Simulation summary

crystal & space group & system & theory & remark & mean electron effective mass [m_e] \\
\hline
Sr$_{2}$NaO$_{6}$At & Fm$\bar{3}$m & - & mTASK & - & 0.63 \\
ordered Cd$_{0.4}$Zn$_{0.6}$Se$_{0.4}$Te$_{0.6}$ & Cm & - & r2SCAN+D3(BJ) & - & 0.10 \\
OsMgO$_{4}$ & Cmmm & - & r²SCAN & doubtful & 4.00 \\
WFeO$_{4}$Cl & P4/nmm & 2D sheet, 1-layer slab & r²SCAN & not the ground state & 1.39 \\
InCuSeS & Cc & - & HSE06 & - & 0.12 \\
NiCO$_{5}$ & P1 & - & r2SCAN+rVV10 & doubtful: the run may have ended in a false, metastable or unconverged electronic or spin state & 4.43 \\
CaO4Cl2 & Ccce & sheet, 2 layers & HISS & - & 0.96 \\
CoAuF$_{6}$ & P$\bar{1}$ & - & rMS-RPBEl & doubtful & 3.24 \\
ordered Cd$_{0.2}$Zn$_{0.8}$S$_{0.4}$Te$_{0.6}$ & R3m & - & GGA-PBEsol & - & 0.10 \\
Zr$_{2}$HfS$_{2}$Se$_{4}$ & Cm & - & r2SCAN+D3(BJ) & doubtful & 0.57 \\
CoPTe & P2$_{1}$3 & - & GGA-PBEsol & - & 1.63 \\
InSc$_{3}$Si$_{4}$O$_{14}$ & R$\bar{3}$m & - & r²SCAN & - & 0.65 \\
MnPdO4 & C2/m & - & HSE06 & not the ground state & 0.87 \\
Si$_{2}$Ge$_{3}$C$_{3}$ & Cm & - & GGA-PBEsol & - & 0.37 \\
Ca$_{2}$Sr$_{2}$CdO$_{5}$ & Cm & - & r²SCAN & - & 0.42 \\
GaIn$_{2}$P$_{2}$Sb & Imm2 & - & mBEEF & - & 0.06 \\
LiCN$_{4}$H$_{2}$O & P$\bar{1}$ & - & r2SCAN+D3(BJ) & doubtful & 4.96 \\
Pb$_{2}$LiNaS$_{3}$ & Cm & - & r²SCAN & - & 0.40 \\
SnZn$_{3}$Si$_{2}$O$_{9}$ & C2 & - & mBJ & - & 0.60 \\
ZrGe$_{3}$O$_{8}$ & P2 & - & LDA & - & 0.38 \\
ordered RbLiZnTe$_{1.5}$S$_{0.5}$ & C2 & - & GGA-PBEsol & doubtful: it relaxed to a cell whose proportions differ from the given one's by over 8% & 0.19 \\
SnCd$_{2}$Zn$_{4}$O$_{8}$ & I4/mmm & - & r²SCAN & - & 0.20 \\
Al$_{2}$In$_{2}$BAs$_{5}$ & Cm & - & GGA-PBEsol & - & 0.33 \\
Mo2SeTe3 & Cm & - & v2-sregTM & - & 0.60 \\
Al$_{2}$Te$_{2}$Se & I4$_{1}$md & - & mBEEF & - & 0.45 \\
ordered Mg$_{0.5}$Cd$_{1.5}$SnO$_{4}$ & Pm & - & TASK & - & 0.26 \\
Ag$_{2}$LaLiP$_{2}$ & P$\bar{3}$m1 & - & r²SCAN & - & 0.21 \\
Mg2PbS3 & P-3m1 & - & r²SCAN & - & 0.42 \\
TaLaSr$_{2}$O$_{6}$ & C2/m & - & SCAN & - & 0.78 \\
BaCs$_{2}$I$_{4}$ & C2/m & - & HSE12 & - & 0.62 \\
Nb$_{2}$CaO$_{6}$ & C2/m & - & HSE06 & - & 1.16 \\
LaSO & Cmce & - & r²SCAN & - & 0.66 \\